First-principles data

Formula, Case, Theory, Remark, Result
H/Si(111) at a coverage of one H on every top-layer Si atom, "etch step (*Si)GeHCl2 + HF(g) + H2O(g) → *SiH + GeHCl2F(g) + H2O(g) (HF breaking the last Ge-Si back bond, with H2O as the proton's relay), 1.15 nm² surface cell", HSE06-D3(BJ)//r²SCAN+rVV10, r2SCAN+rVV10 missed its lab check on barriers, energy barrier from the adsorbed reactants to the transition state 2.25 eV; transition state energy E_TS referenced to the free reactants 1.45 eV; ΔE‡_rev (adsorbed products → TS) 1.67 eV
α-cristobalite SiO2(101) with 4.9 F per nm², "ligand transfer F* + Ga(CH3)3 → CH3* + GaF(CH3)2, which hands CH3 to a top Si atom (originally bonded to 3 O and 1 F), 1.63 nm² cell", ωB97M-V//r²SCAN+rVV10, r2SCAN+rVV10 missed its lab check on barriers, "intrinsic activation energy (relative to the adsorbed reactant) 1.06 eV; apparent activation barrier relative to the separated reactants 0.63 eV; barrier for the reverse step, starting from the adsorbed products 1.00 eV; effective activation energy E_a,eff (largest uphill climb from any state to a later one, desorption included) 1.06 eV"
2×1 reconstruction of the Si0.5Ge0.5 (100) surface terminated with one hydrogen per dimerized atom, "reaction Ge-H* + PH3 → Ge-PH2* + H2, 1.22 nm² supercell", HSE06-D3(BJ)//r²SCAN+rVV10, r2SCAN+rVV10 missed its lab check on barriers; one random arrangement of the alloy, E_a from the adsorbed state 2.24 eV; ΔE_TS (vs. separated reactants) 1.91 eV
fluorine-terminated m-ZrO2(-111) with a F surface density of 18.0 nm⁻², "ligand transfer F* + Hhfac → hfac* + HF, which hands hfac to a top Zr atom (originally bonded to 5 F and 3 O), 1.33 nm² surface cell", r²SCAN+rVV10, "this method missed its lab check on barriers; a lower path may exist; the starting site has a lower form; the surface is metastable, as it has a lower form", "intrinsic activation energy (relative to the adsorbed reactant) 1.20 eV; apparent activation barrier relative to the separated reactants 0.44 eV; barrier for the reverse step, starting from the adsorbed products 0.09 eV"